cubic lead hafnium oxide (Pm-3m, #221)
functional: GLLB-SC
m_e*: 0.34 mₑ

trigonal CdS (cadmium(II) sulfide) (P3m1, #156), +3% biaxial strain in the (0001) plane, other dimensions held
functional: r²SCAN
m_e*: 0.14 mₑ
measured: unstrained CdS (wurtzite, P63mc): electron mass 0.208 m_e

TiSi2GeO8 (P-1)
functional: r²SCAN
remark: doubtful
m_e*: 2.27 mₑ

Li2TaNbO6 (R3), +3.6% shear strain between [0001] and [1-100]
functional: GGA-PBE
remark: doubtful
m_e*: 3.11 mₑ

In2VPO8 (Amm2), +1.2% biaxial strain in the (001) plane
functional: MS2
m_e*: 0.53 mₑ

tetragonal Sr2HfTiO6 (P4/mmm, #123), +2% uniaxial strain along [100], other dimensions held
functional: GGA-PBEsol
m_e*: 0.62 mₑ

B2NP (P-6m2)
functional: r2SCAN+rVV10
m_e*: 0.24 mₑ

InAlSn2O6 (R3), -0.5% biaxial strain in the (0001) plane
functional: DFT-LDA
m_e*: 1.50 mₑ

orthorhombic CsBaI3 (Pnma, #62), -1.5% uniaxial strain along [001]
functional: GGA-PBEsol
m_e*: 0.91 mₑ

brookite (titanium(IV) oxide)
functional: PBE+U
m_e*: 1.51 mₑ
measured: TiO2 (anatase, I41/amd): electron mass 1 m_e (approximate)

triclinic Ga8SnGeO16 (P-1, #2), -2% biaxial strain in the (010) plane
functional: PBEsol+D3
m_e*: 0.26 mₑ

monoclinic WMoS4 (Pm, #6), +2.25% biaxial strain in the (001) plane
functional: PBE+D3(BJ)
remark: doubtful
m_e*: 0.56 mₑ

Hf2ZrSSe5 (P3m1)
functional: PBE+D3(BJ)
remark: doubtful: the gap is so narrow that the bands may be inverted
m_e*: 0.48 mₑ

trigonal Mo2S3Se (P3m1, #156)
functional: DFT-LDA
m_e*: 0.55 mₑ

trigonal CsLi3S2 (P-3m1, #164), +1% biaxial strain in the (0001) plane
functional: r²SCAN
m_e*: 0.45 mₑ

monoclinic Hf2TiVO8 (Cm, #8), -1.5% uniaxial strain along [001]
functional: GGA-PBEsol
remark: doubtful
m_e*: 2.41 mₑ

orthorhombic Al3PAs2 (Imm2, #44)
functional: DFT-LDA
remark: doubtful
m_e*: 0.31 mₑ

tetragonal Sr2TiSnO6 (I4/m, #87), +1% uniaxial strain along [001]
functional: GGA-PBE
m_e*: 0.57 mₑ

hexagonal Cu2ScAlO4 (P-6m2, #187)
functional: DFT-LDA
m_e*: 0.64 mₑ

orthorhombic PbZrO3 (lead zirconium oxide) (Amm2, #38), +2% biaxial strain in the (001) plane, other dimensions held
functional: DFT-LDA
m_e*: 0.34 mₑ

Ga4PAs3 (P3m1), at 6 GPa
functional: GGA-PBE
m_e*: 0.15 mₑ
measured: GaP0.25As0.75 (alloy, F-43m): electron mass 0.15 m_e (5.7e+18 carriers per cm³, 300 K, n-type, reflectivity and Faraday rotation)

trigonal Cd3ZnTe4 (P3m1, #156)
functional: GLLB-SC
m_e*: 0.10 mₑ

tetragonal Cs2SrV4O12 (P4/mmm, #123), +3% uniaxial strain along [001], other dimensions held
functional: AM05
m_e*: 2.38 mₑ

tetragonal Rb2CsScF6 (I4/m, #87)
functional: DFT-LDA
m_e*: 0.49 mₑ